Relaxed structures from a DFT study of interstitial O near the interface of ZrO2/SiO2 on Si(001)

They can include metastable forms and reference structures, such as a clean host or a free molecule. Learned potentials proposed many of the starting structures, and made any amorphous part.

A periodic cell (H4O131Si122Zr33, charge -1, net moment 1 μB), relaxed in r2SCAN:
290
Lattice="10.8885 0 0 0 10.8885 0 1.0815 -0.3679 38.1182" pbc="T T T"
O 3.053 8.166 0.033
O 8.368 8.1 0.308
Si 1.592 1.664 0.416
Si 2.055 6.93 0.377
Si 7.224 6.949 0.438
Si 9.534 9.229 0.353
O 2.875 2.643 0.459
Si 4.053 3.759 0.492
Si 4.122 9.326 0.455
Si 7.566 1.728 0.569
Si 9.206 3.527 0.629
Si 0.292 8.041 1.621
Si 2.827 10.861 1.659
Si 5.731 2.654 1.775
Si 8.299 5.333 1.792
Si 5.661 8.131 1.771
Si 8.506 10.855 1.803
Si 0.096 2.683 1.892
Si 3.02 5.397 1.865
Si 4.28 1.275 3.041
Si 9.782 6.711 3.03
Si 1.543 4.071 3.137
Si 1.558 9.452 3.058
Si 7.046 9.502 3.093
Si 6.966 4.042 3.209
Si 4.364 6.767 3.19
Si 9.796 1.246 3.269
Si 2.941 2.662 4.439
Si 8.419 8.096 4.423
Si 8.377 2.662 4.525
Si 0.199 5.413 4.507
Si 2.94 8.14 4.471
Si 5.643 10.833 4.459
Si 5.664 5.402 4.584
Si 0.276 10.768 4.551
Si 6.992 1.305 5.837
Si 4.263 4.021 5.849
Si 1.574 6.778 5.829
Si 9.747 9.435 5.847
Si 1.619 1.305 5.853
Si 9.746 4.034 5.868
Si 7.07 6.772 5.861
Si 4.304 9.483 5.852
Si 8.376 -0.062 7.174
Si 2.964 -0.036 7.237
Si 0.234 2.665 7.208
Si 5.646 2.674 7.199
Si 2.92 5.41 7.192
Si 8.399 5.397 7.241
Si 0.218 8.099 7.222
Si 5.681 8.125 7.213
Si 9.726 1.302 8.54
Si 4.324 1.333 8.592
Si 7.004 4.027 8.563
Si 1.577 4.059 8.56
Si 4.302 6.748 8.554
Si 9.755 6.758 8.604
Si 1.578 9.471 8.561
Si 7.042 9.493 8.569
Si 11.067 -0.075 9.898
Si 5.707 -0.022 9.933
Si 2.968 2.735 9.914
Si 8.357 2.654 9.917
Si 5.655 5.391 9.931
Si 2.961 8.127 9.919
Si 11.109 5.391 9.952
Si 8.381 8.128 9.951
Si 1.569 1.33 11.143
Si 9.69 4.034 11.26
Si 4.328 4.058 11.349
Si 1.595 6.773 11.281
Si 6.996 6.765 11.288
Si 4.36 9.492 11.255
Si 9.717 9.49 11.338
Si 7.036 1.313 11.354
Si 2.977 0.039 12.473
Si 11.067 2.609 12.504
Si 8.344 5.408 12.645
Si 11.124 8.127 12.648
Si 5.692 2.685 12.733
Si 2.974 5.475 12.674
Si 5.686 8.143 12.688
Si 8.34 -0.08 12.764
Si 1.536 4.002 13.773
Si 1.676 9.565 13.818
Si 4.289 1.271 14.001
Si 9.788 1.285 14.002
Si 9.739 6.77 13.99
Si 7.018 4.079 14.112
Si 4.258 6.893 14.106
Si 7.006 9.442 14.211
Si 2.634 2.487 15.135
Si 10.949 5.147 15.14
Si 0.564 0.147 15.235
Si 8.734 2.924 15.278
Si 3.288 8.745 15.301
Si 5.109 10.365 15.312
Si 5.847 5.742 15.376
Si 8.25 7.814 15.511
O 1.576 1.356 15.657
O 9.859 4.043 15.731
O 7.072 6.728 15.817
H 0.864 5.787 16.203
O 3.059 3.308 16.462
O 8.194 2.152 16.605
O 11.211 10.219 16.63
H 5.397 -0.092 16.708
O 5.061 5.427 16.76
O 2.51 8.643 16.763
O 8.935 8.11 16.968
Si 1.3 9.35 17.624
O 6.49 3.61 17.85
Si 2.582 3.375 18.017
O 10.015 5.917 17.987
Si 7.846 2.748 18.084
O 1.061 3.987 18.095
Si 5.305 4.669 18.169
Si 9.787 7.507 18.234
O 11.242 8.216 18.268
O 9.224 3.492 18.549
O 2.647 1.892 18.619
O 3.828 4.2 18.679
Si 10.501 4.519 18.688
O 1.967 10.264 18.765
O 7.36 1.594 19.069
O 5.945 5.607 19.307
Si 2.051 0.768 19.613
O 8.987 7.78 19.629
O 11.431 1.272 19.951
O 6.593 10.158 20.062
O 10.755 4.816 20.236
Si 7.478 0.615 20.349
O 9.08 0.335 20.462
Si 6.39 5.28 20.842
O 2.926 0.616 20.945
Si 10.344 1.084 21.117
O 7.839 4.624 21.082
Si 9.207 8.087 21.223
Zr 5.931 8.898 21.44
O 5.288 4.243 21.463
O 6.38 6.764 21.497
O 10.413 9.038 21.501
O 7.045 1.266 21.744
O 3.236 5.824 21.679
O 4.061 8.297 21.758
O 10.009 2.491 21.908
Zr 9.737 4.543 21.873
O 9.347 6.685 22.079
O 7.888 8.682 22.058
O 2.88 3.202 22.202
Si 3.894 4.448 22.227
O 1.501 7.721 22.209
O 10.954 0.336 22.416
Si 2.989 7.259 22.383
O 5.226 10.433 22.677
Zr 3.21 1.105 22.879
O 11.318 4.877 23.189
Zr 11.539 9.281 23.164
Zr 7.611 6.763 23.356
O 2.536 10.013 23.378
Zr 6.531 0.935 23.664
O 4.902 2.091 23.713
O 1.593 1.86 23.791
O 6.468 5.156 23.809
O 3.841 4.721 23.865
O 8.864 4.937 23.95
O 5.865 7.771 23.976
Zr 10.416 1.598 24.068
O 8.39 2.06 24.059
O 3.34 7.32 24.057
Zr 1.879 3.875 24.218
Zr 4.372 9.326 24.273
O 11.452 7.873 24.734
O 10.633 -0.234 24.81
Zr 10.424 6.053 24.832
O 8.748 7.509 24.841
Zr 7.489 3.702 25.026
Zr 5.026 6.056 24.997
O 6.24 10.183 24.969
O 3.728 0.395 25.188
O 10.996 3.188 25.315
O 1.396 5.531 25.555
O 6.572 1.734 25.669
O 5.599 4.135 25.882
O 2.724 3.084 25.964
Zr 4.586 2.303 26.056
Zr 2.113 7.377 26.097
O 3.714 8.799 26.163
O 6.698 6.336 26.34
O 3.762 6.091 26.575
O 8.601 9.772 26.583
O 9.796 6.055 26.71
O 8.015 3.811 26.919
Zr 8.293 7.623 26.875
Zr 10.489 10.482 26.89
Zr 6.764 10.612 26.881
O 1.474 0.859 26.964
O 9.929 1.549 27.043
O 1.24 9.167 26.979
Zr 2.987 10.49 27.076
Zr 0.937 2.803 27.235
O 4.791 0.698 27.471
O 6.546 8.775 27.736
Zr 6.462 4.887 27.875
O 4.997 3.316 28.119
O 1.861 6.947 28.181
O 9.918 7.974 28.194
O 7.356 1.087 28.262
O 10.377 3.997 28.328
O 2.282 3.815 28.419
Zr 8.883 2.536 28.47
Zr 3.275 5.566 28.582
O 7.952 6.221 28.631
Zr 9.897 5.923 28.933
O 5.21 6.275 28.926
O 2.687 9.776 29.04
O 10.568 10.414 28.956
Zr 11.648 8.588 29.163
Zr 5.661 1.753 29.29
O 7.26 3.523 29.436
O 0.851 1.961 29.464
Zr 5.848 8.197 29.6
O 5.486 10.433 29.794
O 3.712 1.501 29.881
Zr 2.364 2.963 30.345
O 11.023 6.979 30.296
O 9.189 1.889 30.368
O 3.082 5.063 30.478
Zr 10.831 0.574 30.735
Zr 3.694 10.356 30.676
O 7.316 8.093 30.792
O 9.496 4.723 30.986
O 4.379 8.436 30.966
O 11.601 9.433 31.052
O 5.893 2.367 31.275
Zr 7.879 3.316 31.502
O 1.821 0.968 31.716
O 1.101 3.909 31.727
O 3.571 3.307 32.221
Si 10.601 4.616 32.172
O 7.669 10.299 32.206
Si 7.592 8.675 32.305
O 2.442 7.24 32.416
Zr 11.089 7.982 32.418
O 4.196 0.821 32.487
Si 4.83 2.343 32.525
O 6.922 4.692 32.507
O 10.05 0.381 32.595
Zr 2.635 5.292 32.576
O 9.092 8.124 32.616
O 2.939 9.77 32.827
O 7.95 1.948 32.867
O 11.154 5.955 32.859
Si 2.656 0.455 33.032
O 4.826 6.089 33.035
Si 8.517 0.467 33.093
Zr 4.217 8.066 33.197
O 6.241 8.406 33.184
O 9.977 3.64 33.323
Si 6.207 5.453 33.731
O 5.404 2.472 33.965
O 11.337 8.845 34.218
O 2.213 1.024 34.439
O 7.473 6.255 34.446
O 2.491 5.257 34.553
O 8.227 0.196 34.69
Si 10.197 3.535 34.948
O 5.639 4.637 34.972
O 3.568 7.621 35.073
O 11.736 3.065 35.339
Si 5.321 3.134 35.536
O 9.711 4.986 35.502
Si 2.2 2.151 35.624
O 9.164 2.474 35.554
Si 8.615 6.2 35.583
Si 2.57 6.459 35.617
O 9.447 7.581 35.562
Si 10.936 8.22 35.63
O 3.649 2.825 35.716
Si 7.988 1.376 35.778
O 6.537 2.021 35.977
O 1.103 7.058 35.999
O 10.964 9.256 36.932
O 2.014 1.304 37.041
O 5.471 3.832 37.15
O 2.941 5.805 37.091
O 7.902 6.09 37.069
O 8.331 0.704 37.238
H 10.835 3.588 37.45
H 5.84 9.535 37.364

A periodic cell (H4O131Si122Zr33, charge -2), relaxed in r2SCAN:
290
Lattice="10.8885 0 0 0 10.8885 0 1.0815 -0.3679 38.1182" pbc="T T T"
O 3.047 8.177 0.025
O 8.362 8.112 0.278
Si 1.593 1.674 0.425
O 2.883 2.641 0.419
Si 2.046 6.944 0.405
Si 7.22 6.964 0.447
Si 9.534 9.238 0.372
Si 4.059 3.766 0.502
Si 4.112 9.333 0.472
Si 7.563 1.728 0.593
Si 9.197 3.53 0.647
Si 0.285 8.052 1.606
Si 2.815 10.871 1.657
Si 5.723 2.663 1.751
Si 8.29 5.346 1.788
Si 3.029 5.399 1.842
Si 5.657 8.14 1.772
Si 8.513 10.861 1.797
Si 0.1 2.693 1.889
Si 4.28 1.285 3.039
Si 9.777 6.723 3.031
Si 1.544 4.09 3.137
Si 1.55 9.458 3.058
Si 7.044 9.515 3.097
Si 6.958 4.046 3.201
Si 4.359 6.77 3.187
Si 9.799 1.254 3.267
Si 2.938 2.675 4.423
Si 8.415 8.108 4.413
Si 5.633 10.841 4.449
Si 8.372 2.671 4.509
Si 0.197 5.423 4.496
Si 2.937 8.145 4.458
Si 0.274 10.778 4.545
Si 5.662 5.411 4.574
Si 1.621 1.317 5.844
Si 6.987 1.314 5.828
Si 4.259 4.03 5.843
Si 1.57 6.788 5.824
Si 9.742 9.445 5.842
Si 4.299 9.488 5.844
Si 9.741 4.042 5.857
Si 7.069 6.781 5.854
Si 8.37 -0.051 7.161
Si 2.963 -0.027 7.225
Si 0.231 2.675 7.194
Si 5.643 2.684 7.186
Si 2.916 5.42 7.18
Si 8.397 5.405 7.229
Si 0.215 8.109 7.211
Si 5.677 8.132 7.2
Si 9.724 1.312 8.53
Si 4.298 6.757 8.546
Si 4.322 1.342 8.582
Si 7 4.037 8.554
Si 1.574 4.069 8.55
Si 9.752 6.766 8.595
Si 1.574 9.482 8.553
Si 7.038 9.502 8.56
Si 11.064 -0.065 9.887
Si 5.704 -0.013 9.922
Si 2.965 2.745 9.901
Si 8.355 2.664 9.904
Si 5.651 5.4 9.92
Si 11.106 5.401 9.941
Si 2.958 8.137 9.908
Si 8.378 8.138 9.938
Si 1.566 1.341 11.134
Si 4.356 9.502 11.247
Si 7.034 1.323 11.344
Si 9.688 4.043 11.251
Si 4.324 4.067 11.339
Si 1.592 6.782 11.273
Si 6.993 6.776 11.278
Si 9.715 9.499 11.328
Si 2.973 0.05 12.463
Si 11.065 2.62 12.494
Si 8.341 5.419 12.633
Si 11.121 8.137 12.638
Si 5.689 2.695 12.722
Si 2.972 5.484 12.665
Si 5.683 8.153 12.678
Si 8.339 -0.07 12.754
Si 1.534 4.011 13.768
Si 1.672 9.576 13.812
Si 4.286 1.282 13.991
Si 9.785 1.296 13.994
Si 9.736 6.78 13.981
Si 7.015 4.089 14.102
Si 4.257 6.901 14.1
Si 7.004 9.451 14.202
Si 2.633 2.494 15.126
Si 10.945 5.156 15.129
Si 0.562 0.159 15.227
Si 8.732 2.937 15.266
Si 3.287 8.755 15.291
Si 5.106 10.374 15.3
Si 5.848 5.752 15.366
Si 8.246 7.823 15.501
O 1.575 1.367 15.66
O 9.855 4.055 15.734
O 7.07 6.738 15.822
H 0.855 5.795 16.198
O 3.061 3.311 16.46
O 8.193 2.167 16.602
O 11.209 10.235 16.63
H 5.39 -0.083 16.699
O 5.067 5.431 16.756
O 2.511 8.658 16.761
O 8.932 8.117 16.965
Si 1.299 9.364 17.614
O 6.489 3.613 17.869
Si 2.584 3.384 18.011
O 10.015 5.928 17.996
Si 7.85 2.756 18.079
O 1.064 3.996 18.098
Si 5.306 4.678 18.165
Si 9.787 7.52 18.227
O 11.242 8.23 18.266
O 2.647 1.904 18.626
O 9.225 3.5 18.554
O 3.828 4.21 18.678
Si 10.503 4.527 18.685
O 1.963 10.273 18.767
O 7.376 1.594 19.065
O 5.941 5.617 19.308
Si 2.049 0.777 19.612
O 8.992 7.796 19.629
O 11.43 1.281 19.956
O 6.594 10.167 20.07
O 10.757 4.819 20.237
Si 7.481 0.625 20.351
O 9.08 0.34 20.479
Si 6.389 5.289 20.84
O 2.922 0.625 20.949
Si 10.347 1.093 21.124
O 7.839 4.634 21.086
Si 9.209 8.096 21.222
Zr 5.932 8.905 21.443
O 5.289 4.253 21.467
O 6.381 6.773 21.499
O 10.414 9.047 21.511
O 7.041 1.281 21.744
O 3.236 5.835 21.684
O 4.061 8.306 21.753
O 10.01 2.5 21.915
Zr 9.739 4.551 21.871
O 9.349 6.693 22.078
O 7.89 8.689 22.059
O 2.881 3.213 22.206
Si 3.895 4.458 22.23
O 1.503 7.731 22.214
O 10.96 0.346 22.422
Si 2.992 7.27 22.386
O 5.228 10.442 22.68
Zr 3.211 1.114 22.88
O 11.319 4.885 23.192
Zr 11.541 9.292 23.17
Zr 7.614 6.771 23.357
O 2.539 10.022 23.383
Zr 6.532 0.946 23.665
O 4.904 2.101 23.712
O 1.596 1.869 23.796
O 6.469 5.166 23.811
O 3.842 4.732 23.869
O 8.866 4.947 23.953
O 5.868 7.782 23.976
Zr 10.419 1.608 24.076
O 8.392 2.067 24.062
O 3.345 7.333 24.059
Zr 1.881 3.884 24.223
Zr 4.376 9.34 24.281
O 11.454 7.883 24.738
O 10.636 -0.226 24.815
Zr 10.425 6.062 24.835
O 8.75 7.518 24.842
Zr 7.49 3.712 25.028
Zr 5.029 6.067 25.001
O 6.246 10.194 24.97
O 3.735 0.405 25.191
O 11 3.197 25.32
O 1.399 5.541 25.556
O 6.573 1.745 25.67
O 5.601 4.145 25.884
O 2.729 3.093 25.966
Zr 4.589 2.311 26.064
Zr 2.116 7.387 26.102
O 3.718 8.809 26.17
O 6.701 6.345 26.341
O 3.764 6.101 26.576
O 8.604 9.781 26.586
O 9.8 6.066 26.712
O 8.019 3.821 26.918
Zr 8.295 7.632 26.879
Zr 10.492 10.491 26.898
Zr 6.767 10.621 26.885
O 1.479 0.867 26.964
O 9.932 1.558 27.045
O 1.243 9.177 26.982
Zr 2.989 10.497 27.087
Zr 0.943 2.811 27.245
O 4.796 0.701 27.474
O 6.547 8.785 27.737
Zr 6.467 4.894 27.88
O 5.006 3.318 28.118
O 1.868 6.961 28.182
O 9.918 7.985 28.197
O 7.361 1.097 28.264
O 10.382 4.007 28.327
O 2.29 3.826 28.42
Zr 8.888 2.545 28.477
Zr 3.278 5.579 28.591
O 7.954 6.233 28.631
Zr 9.899 5.931 28.942
O 5.215 6.281 28.926
O 2.686 9.79 29.046
O 10.57 10.425 28.959
Zr 11.648 8.597 29.172
Zr 5.667 1.759 29.3
O 7.268 3.536 29.438
O 0.858 1.972 29.461
Zr 5.85 8.208 29.606
O 5.493 10.446 29.802
O 3.716 1.511 29.879
O 11.032 6.983 30.29
O 9.197 1.9 30.368
Zr 2.369 2.976 30.352
O 3.08 5.075 30.48
Zr 10.836 0.584 30.744
Zr 3.699 10.367 30.686
O 7.32 8.102 30.793
O 9.503 4.739 30.977
O 4.375 8.444 30.957
O 11.597 9.441 31.058
O 5.893 2.384 31.275
Zr 7.884 3.332 31.514
O 1.828 0.976 31.713
O 1.101 3.913 31.729
O 3.573 3.319 32.217
Si 10.602 4.627 32.171
O 7.684 10.305 32.206
Si 7.598 8.682 32.309
O 2.445 7.252 32.421
Zr 11.099 7.997 32.442
O 4.199 0.836 32.488
Si 4.833 2.359 32.533
O 6.924 4.71 32.503
O 10.054 0.399 32.598
Zr 2.636 5.302 32.595
O 9.098 8.126 32.612
O 2.946 9.783 32.818
O 7.947 1.951 32.857
O 11.164 5.963 32.854
Si 2.659 0.467 33.037
O 4.829 6.101 33.032
Si 8.52 0.475 33.103
Zr 4.219 8.073 33.213
O 6.242 8.42 33.18
O 9.961 3.657 33.313
Si 6.21 5.464 33.738
O 5.412 2.49 33.966
O 11.331 8.87 34.224
O 2.205 1.029 34.438
O 7.474 6.269 34.444
O 2.5 5.277 34.559
O 8.226 0.206 34.692
Si 10.191 3.547 34.947
O 5.635 4.647 34.968
O 3.57 7.632 35.073
O 11.732 3.075 35.316
O 9.153 2.485 35.532
O 9.709 5.001 35.489
O 9.445 7.596 35.543
Si 2.193 2.158 35.633
Si 5.318 3.148 35.558
Si 8.612 6.216 35.592
Si 2.57 6.473 35.638
Si 10.929 8.242 35.644
O 3.64 2.836 35.691
Si 7.987 1.382 35.793
O 6.532 2.022 35.973
O 1.096 7.07 35.976
O 10.964 9.268 36.94
O 2.006 1.316 37.04
O 5.458 3.84 37.145
O 2.931 5.825 37.102
O 7.899 6.104 37.069
O 8.346 0.717 37.241
H 5.835 9.547 37.383
H 10.811 3.572 37.453

A periodic cell (H4O131Si122Zr33), relaxed in HSE06:
290
Lattice="10.8885 0 0 0 10.8885 0 1.0815 -0.3679 38.1182" pbc="T T T"
O 2.903 2.701 0.18
Si 4.074 3.833 0.29
O 8.404 8.141 0.282
Si 9.548 9.294 0.34
Si 1.649 1.697 0.45
Si 2.072 7.041 0.37
Si 4.171 9.38 0.46
Si 7.566 1.798 0.61
Si 7.309 6.98 0.585
Si 9.242 3.565 0.669
Si 0.322 8.137 1.579
Si 2.891 0.038 1.66
Si 5.723 2.781 1.678
Si 3.079 5.449 1.726
Si 8.535 0.026 1.769
Si 5.696 8.186 1.786
Si 0.165 2.74 1.892
Si 8.391 5.377 1.872
Si 4.331 1.375 3.011
Si 9.865 6.794 3.048
Si 1.594 9.519 3.042
Si 1.619 4.149 3.095
Si 7.09 9.569 3.091
Si 9.838 1.291 3.243
Si 6.976 4.095 3.196
Si 4.392 6.786 3.15
Si 5.682 0.022 4.421
Si 2.982 2.733 4.407
Si 2.972 8.174 4.421
Si 8.462 8.16 4.406
Si 8.398 2.701 4.478
Si 0.28 5.476 4.48
Si 0.309 10.822 4.531
Si 5.691 5.457 4.567
Si 1.656 1.366 5.819
Si 7.031 1.356 5.82
Si 4.299 4.073 5.838
Si 9.783 4.087 5.809
Si 1.626 6.836 5.821
Si 7.106 6.829 5.834
Si 4.336 9.535 5.797
Si 9.785 9.49 5.836
Si 2.997 0.009 7.19
Si 8.409 -0.011 7.15
Si 0.259 2.718 7.163
Si 5.681 2.721 7.173
Si 8.438 5.442 7.195
Si 2.96 5.462 7.173
Si 0.254 8.148 7.198
Si 5.71 8.183 7.17
Si 9.76 1.355 8.511
Si 1.603 4.107 8.524
Si 7.041 4.076 8.53
Si 4.34 6.804 8.527
Si 1.613 9.522 8.531
Si 7.071 9.54 8.538
Si 4.355 1.372 8.557
Si 9.786 6.8 8.57
Si 5.732 0.016 9.9
Si 11.096 -0.03 9.862
Si 8.386 2.699 9.885
Si 2.992 2.775 9.869
Si 5.688 5.437 9.894
Si 11.136 5.432 9.916
Si 2.991 8.173 9.89
Si 8.407 8.168 9.91
Si 1.596 1.373 11.107
Si 9.718 4.079 11.228
Si 1.62 6.813 11.248
Si 4.39 9.53 11.232
Si 7.061 1.352 11.319
Si 4.351 4.098 11.304
Si 7.024 6.809 11.254
Si 9.742 9.529 11.299
Si 3.002 0.081 12.434
Si 11.089 2.646 12.464
Si 2.997 5.508 12.636
Si 8.371 5.455 12.607
Si 11.141 8.162 12.608
Si 8.36 -0.049 12.726
Si 5.707 2.721 12.69
Si 5.711 8.172 12.662
Si 1.556 4.036 13.739
Si 1.699 9.599 13.77
Si 4.306 1.309 13.968
Si 9.806 1.319 13.96
Si 9.758 6.811 13.966
Si 7.039 4.117 14.058
Si 4.283 6.914 14.081
Si 7.029 9.471 14.183
Si 2.641 2.512 15.1
Si 10.957 5.171 15.1
Si 0.582 0.174 15.182
Si 8.744 2.96 15.224
Si 3.304 8.77 15.25
Si 5.876 5.759 15.349
Si 5.122 10.391 15.264
Si 8.262 7.842 15.497
O 1.589 1.378 15.623
O 9.863 4.073 15.697
O 7.084 6.759 15.796
H 0.849 5.789 16.192
O 3.037 3.326 16.448
O 8.182 2.198 16.557
O 11.222 10.24 16.58
H 5.403 -0.074 16.666
O 2.514 8.656 16.716
O 5.139 5.398 16.756
O 8.923 8.105 16.985
Si 1.303 9.363 17.558
O 6.47 3.54 17.946
Si 2.575 3.393 17.995
O 10.04 5.936 18.037
Si 7.863 2.725 18.053
O 1.063 4.006 18.13
Si 5.313 4.644 18.165
Si 9.798 7.525 18.234
O 11.241 8.255 18.25
O 9.216 3.502 18.531
O 2.635 1.916 18.619
O 3.822 4.211 18.661
Si 10.494 4.517 18.691
O 1.973 10.27 18.717
O 7.479 1.516 19.027
O 5.927 5.565 19.346
Si 2.04 0.763 19.561
O 9.027 7.775 19.666
O 11.419 1.239 19.942
O 6.619 10.114 20.041
Si 7.509 0.569 20.322
O 10.692 4.75 20.268
O 9.093 0.253 20.542
O 2.91 0.596 20.907
Si 6.34 5.204 20.871
Si 10.369 1.027 21.128
O 7.784 4.559 21.16
Si 9.172 8.008 21.27
Zr 5.94 8.825 21.357
O 5.242 4.172 21.504
O 6.314 6.672 21.57
O 7.032 1.236 21.706
O 10.333 8.968 21.674
O 3.216 5.775 21.755
O 10.007 2.417 21.946
Zr 9.687 4.477 21.88
O 4.099 8.248 21.96
O 9.288 6.601 22.119
O 7.816 8.581 22.062
O 2.812 3.167 22.228
Si 3.855 4.382 22.27
O 1.51 7.696 22.252
O 11.04 0.296 22.412
Si 2.98 7.199 22.467
O 5.353 10.289 22.653
Zr 3.096 1.047 22.824
O 11.244 4.814 23.229
Zr 11.545 9.239 23.212
Zr 7.541 6.648 23.391
O 2.554 9.973 23.364
Zr 6.542 0.876 23.603
O 4.837 1.945 23.661
O 1.568 1.835 23.82
O 3.819 4.602 23.924
O 6.429 5.037 23.927
Zr 10.397 1.558 24.039
O 8.816 4.893 24.011
O 8.376 2.016 24.084
O 3.309 7.218 24.133
O 5.846 7.631 24.131
Zr 1.813 3.846 24.248
Zr 4.4 9.219 24.226
Zr 10.382 6.041 24.824
O 11.423 7.847 24.776
O 10.596 10.637 24.834
O 8.683 7.46 24.86
O 6.192 10.176 24.978
Zr 7.473 3.638 25.129
Zr 4.992 5.947 25.087
O 3.673 0.327 25.189
O 10.958 3.087 25.346
O 6.535 1.703 25.612
O 1.335 5.494 25.554
Zr 4.492 2.207 25.81
O 2.672 3.035 25.987
O 5.552 4.029 26.039
Zr 2.102 7.324 26.134
O 3.667 8.775 26.132
O 6.657 6.288 26.436
O 3.716 6.034 26.628
O 8.561 9.78 26.618
O 9.732 6.013 26.698
Zr 6.768 -0.222 26.858
Zr 8.259 7.598 26.869
Zr 10.48 10.436 26.905
O 1.43 0.795 26.985
O 7.95 3.767 27.03
O 1.243 9.139 27.003
Zr 2.984 10.474 27.032
O 9.89 1.478 27.157
Zr 0.893 2.738 27.25
O 4.669 0.91 27.455
O 6.453 8.842 27.682
Zr 6.454 4.927 27.997
O 9.935 7.951 28.121
O 1.861 6.882 28.184
O 7.217 1.156 28.288
O 10.345 3.941 28.33
O 2.206 3.761 28.442
Zr 8.845 2.503 28.531
O 4.86 3.686 28.566
Zr 3.318 5.468 28.628
O 7.973 6.206 28.665
Zr 9.907 5.891 28.872
O 5.166 6.399 28.977
O 2.747 9.7 29.018
O 10.57 10.345 28.996
Zr 11.67 8.524 29.121
Zr 5.547 1.896 29.32
O 11.719 1.879 29.508
O 7.234 3.462 29.538
Zr 5.77 8.326 29.532
O 5.381 10.505 29.783
O 3.674 1.518 30.017
O 10.994 6.962 30.248
O 9.174 1.861 30.424
Zr 2.276 2.958 30.352
O 2.805 5.091 30.506
O 7.392 8.296 30.53
Zr 10.833 0.488 30.734
Zr 3.596 10.369 30.661
O 9.443 4.629 30.94
O 4.425 8.49 31.043
O 11.729 9.384 31.026
O 5.762 2.541 31.395
Zr 7.835 3.231 31.544
O 1.883 0.859 31.773
O 0.945 3.701 31.79
Si 7.709 8.47 32.099
Si 10.478 4.505 32.156
O 3.386 3.361 32.261
O 7.112 4.939 32.33
O 9.836 0.103 32.444
O 2.288 7.257 32.419
O 9.156 7.914 32.402
Zr 11.142 7.942 32.35
O 7.415 9.988 32.538
Zr 2.345 5.198 32.584
O 4.444 5.922 32.597
Si 4.737 2.596 32.668
O 7.775 1.729 32.807
O 11.123 5.845 32.771
O 3.156 9.811 32.819
O 6.576 7.574 32.917
O 4.208 1.084 32.986
Si 8.383 0.278 33.118
Si 2.701 0.446 33.137
Zr 4.017 7.926 33.114
O 9.782 3.612 33.341
Si 6.699 6 33.418
O 5.091 5.912 33.89
O 5.396 3.235 34.009
O 11.232 8.774 34.159
O 1.948 0.722 34.505
O 2.435 5.288 34.55
O 8.308 0.125 34.744
O 7.55 5.862 34.745
Si 10.066 3.435 34.974
O 3.396 7.696 34.98
O 11.564 2.816 35.3
O 3.512 2.475 35.541
O 8.827 2.563 35.508
Si 5.128 2.765 35.555
O 9.878 4.912 35.597
Si 2.494 6.496 35.622
O 9.405 7.513 35.561
Si 10.871 8.224 35.622
O 6.251 1.58 35.729
Si 1.996 1.875 35.653
Si 7.863 1.28 35.78
Si 8.751 6.068 35.797
O 1.027 7.059 35.995
O 5.446 3.78 36.799
O 10.907 9.289 36.873
O 1.925 1.191 37.121
O 2.966 5.905 37.062
O 8.035 5.964 37.244
O 8.214 0.801 37.273
H 5.904 9.595 37.376
H 10.815 3.613 37.461
O 4.173 7.883 38.091
